Task: estimate the HSE06-D3(BJ)//r2SCAN+rVV10 result for the reaction O-SiH2(NEt2)* + N2H4 → O-SiH2(NHNH2)* + HNEt2 (co-reactant's ligand exchange; following O-H* + SiH2(NEt2)2 → O-SiH2(NEt2)* + HNEt2; the grafted Si is bonded to one O of the surface) on (101) face of α-cristobalite (SiO2) bearing 4.9 single silanols (≡Si–OH) per square nanometre (1.63 nm² cell).
Answer: calculated energy gap of the unreacted thin slab including surface states 6.03 eV, highest occupied level of the slab relative to the vacuum level before the reaction -6.91 eV, lowest unoccupied orbital energy of the unreacted slab on the vacuum scale -0.88 eV, calculated energy gap of the reacted thin slab including surface states once any gaseous product has left 6.78 eV, highest occupied level of the slab relative to the vacuum level after the reaction and removal of any gaseous product -7.77 eV and slab LUMO energy relative to vacuum after the reaction step (any gaseous product removed) -0.99 eV